First-principles data

## Ni(cyclo[CCHCHCHCH]) adsorbed on Ni/Si-terminated NiSi(111)
rev-vdW-DF2 results
minimum adsorbate–surface Ni–Si distance: 2.27 Å
shortest Ni_ads–Ni_surf distance: 2.54 Å
minimum adsorbate–surface C–Si distance: 1.88 Å
largest Ni-C bond length inside the adsorbate: 2.23 Å
maximum C–C bond distance in the adsorbate: 1.45 Å